With r²SCAN+rVV10, we obtain for Ir2Te5 (P-1) a modulus of elasticity in shear of 56 GPa and an E-modulus of 137 GPa. Calculations on Ag3NbSe4 (P-43m) with r²SCAN+rVV10 yield a modulus of elasticity in shear of 10 GPa and an E-modulus of 27 GPa.